DFT results

| compound | symmetry | system | functional | DOS within ~0.2 eV of EF [states/eV per atom] | elastic strain energy [meV atom⁻¹] | mean in-plane stress σ∥ (positive = tensile) [GPa] |
|---|---|---|---|---|---|---|
| Ga2Y2Se | No. 166 | biaxially strained by +1.5% in the (0001) plane | GGA-PBEsol | 0.255 | 4.955 | 2.508 |